With DFT (r2SCAN), we obtain for a Pt(Si) center in zinc-blende SiC (μ_tot(q = +1) = 1 μB, μ_tot(q = 0) = 2 μB) (remark: the spin is unsure; such values missed their lab check) a PL band width W(0 K) for hole capture by the 0 state of 0.32 eV.
With HISS, we obtain for As on O's site in α-Al2O3 [R-3c] (net spin 1 μB at charge +2 and 0 μB at charge +1) (remark: one charge is never the lowest (negative U); such values missed their lab check) an emission FWHM at 0 K for electron capture in charge state +2 of 0.72 eV and a PL band width W(0 K) for hole capture by the +1 state of 0.66 eV.